First-principles data

formula & symmetry & case & functional & remark & result \\
\hline
YTh & P4/mmm & - & r2SCAN meta-GGA & - & calculated E$_{gap}$ 0.00 eV \\
Na2TlBiSe4 & R-3m & - & r2SCAN meta-GGA & without LO-TO splitting & ω$_{max}$(Γ) 198 cm-1 \\
Y$_{2}$GaSbO$_{7}$ & Imma & - & r²SCAN, averaged at 300 K & - & average hole effective mass 1.60 mₑ \\
NbBeB & P$\bar{6}$m2 & - & r2SCAN meta-GGA & - & ρ 6.20 g/cm^3; crystal binding energy relative to isolated atoms 6.19 eV/atom; N(E$_{F}$) 0.08 per eV per atom \\
K$_{2}$BaCr$_{2}$O$_{8}$ & R$\bar{3}$m & - & r2SCAN meta-GGA & - & frequency of the highest optical mode at q = 0 neglecting LO–TO splitting 945 cm-1; frequency of the most intense IR-active mode 915 cm-1; fraction of the total IR intensity in the strongest line 61 %; IR intensity of the strongest mode 3273 km/mol per formula unit; total integrated infrared absorption intensity per unit volume 26.73 km/mol per Å³ \\
HgGaBSe$_{4}$ & I$\bar{4}$ & - & r2SCAN meta-GGA & - & calculated E$_{gap}$ 1.49 eV \\
Y$_{2}$CN & I4$_{1}$/amd & - & a learned potential, on a structure that the potential relaxed and DFT didn't & - & mean atomic volume of the structure optimised with a machine-learned potential and not with DFT 15.32 A^3/atom; MLFF formation energy E$_{form}$ of the MLFF-optimised structure without DFT re-optimisation -0.987 eV/atom; ΔE$_{MLIP}$ vs. competing phases (MLIP-relaxed, not DFT-relaxed) 211 meV atom⁻¹ \\
Na$_{2}$Li$_{2}$MgTl$_{5}$ & P4/mbm & - & r2SCAN meta-GGA & - & calculated E$_{gap}$ 0.00 eV \\
ordered ThSb$_{0.5}$As$_{0.5}$ & R$\bar{3}$m & - & DFT (PBEsol) & - & average volume per atom 28.6 A^3/atom \\
TiCoBeAl & F$\bar{4}$3m & temperature: 300, doping: 20 & a relaxation time of 10 fs in r²SCAN & - & n-type PF_max (300 K, τ = 10 fs) 20.7 μW/(cm K²); (S²σ)_max for hole doping (CRTA, τ = 10 fs, T = 300 K) 47.4 μW/(cm K²) \\
ordered NaCaI$_{1.5}$Br$_{1.5}$ & R3 & - & r2SCAN meta-GGA & - & calculated smallest direct band-gap energy E$_{g}$,dir 4.50 eV \\
InI$_{2}$F & I4/m & - & r²SCAN+rVV10 & - & net magnetization 0.00 μB per atom \\
klockmannite cupric selenide & P6$_{3}$/mmc & - & r2SCAN meta-GGA & - & avg. screening shift (Cu 2p3/2) 0.28 eV \\
NaLiPdSe$_{2}$ & Cmc2$_{1}$ & - & r2SCAN meta-GGA & - & electronic contribution to the dielectric constant 7.79; lowest optical phonon frequency ω$_{opt}$(Γ) 33 cm-1; highest phonon frequency at Γ with the non-analytical term correction 368 cm-1 \\
CuAl2-type Zr$_{2}$Rh & - & - & r2SCAN meta-GGA & - & Fermi velocity 2.65 10⁵ m/s \\
AlGeO3 & P-31m & - & r²SCAN+rVV10 with independent particles and G0W0's gap, at long wavelengths & - & static birefringence Δn (IPA) 0.027; independent-particle refractive index in the long-wavelength limit 1.73 \\
Li2AuTiN3 & C2/m & - & r²SCAN+D4 & - & net magnetization 0.00 μB per atom \\
lutetium molybdate & Pbcn & - & r2SCAN meta-GGA & - & formation energy per atom -2.70 eV/atom \\
thallium antimony disulfide & Cm & - & r²SCAN+rVV10 & - & electron effective mass m* 0.19 mₑ \\
CsGa$_{2}$OF$_{5}$ & I4$_{1}$md & - & HSE06 hybrid DFT & - & net magnetization 0.00 μB per atom \\
Cs$_{2}$Si$_{2}$Te$_{5}$ & C2/c & - & HSE06 hybrid DFT & - & calculated smallest direct band-gap energy E$_{g}$,dir 2.30 eV \\
Na$_{4}$SrAs$_{2}$ & R$\bar{3}$m & - & r²SCAN+rVV10 & - & ρ 3.12 g/cm^3; energy above the convex hull of competing phases 38 meV atom⁻¹; crystal binding energy relative to isolated atoms 2.53 eV/atom \\
IrPSe & Pmn2$_{1}$ & - & r²SCAN with spin-orbit coupling & - & CB-edge spin splitting Δ$_{c}$ from r2SCAN 122 meV; VBM spin splitting (r2SCAN) 9 meV; valence-band-edge valley splitting calculated with r²SCAN 0.000 meV \\
molybdenum tetraphosphide & C2/c & - & r2SCAN meta-GGA & - & ρ 4.48 g/cm^3; crystal binding energy relative to isolated atoms 4.23 eV/atom; N(E$_{F}$) 0.06 per eV per atom \\